With PET-MAD-S 1.6 (machine-learned potential), we obtain for Mg<sub>3</sub>ZnSeS<sub>3</sub> (#25) a volume of 22.7 Å^3/atom.

Calculations on B2ClBr5 (Pm) (at 4 GPa) with r2SCAN+D3(BJ) (remark: without LO-TO splitting) yield a highest phonon wavenumber at q = 0 (without LO–TO splitting) of 901 1/cm.